{"formula": "VSe", "sg": "P63/mmc", "xc": "SevenNet-l3i5 (machine-learned potential)", "formation energy [eV per atom]": -0.50}